Calculated properties

Formula; System; Functional; Remark; Activation energy of diffusion [eV]
an extra O atom in amorphous Ta50C25N25; in one cell, at the highest saddle of the easiest endless path, with nearby atoms Ta 1.94, Ta 2.16, Ta 2.17 Å away, without zero-point energy; PBEsol on rescaled r2SCAN geometries; "not checked against measurements; a most stable site has a host atom moved to another place, and a lower one may have been missed; for H in metallic glasses such barriers are mostly above the measured ones; a learned potential made the glass"; 2.56